- N-decorated O vacancy near the interface of amorphous Al2O3 on amorphous InGaZn4O7, 0.2 Å into the amorphous InGaZn4O7 from interface 2: r²SCAN (remark: one site in one model; the glass itself may hold the carrier; the same calculation in HSE06 missed its lab check) (+2/0) charge transition level above the VBM of amorphous InGaZn4O7 0.76 eV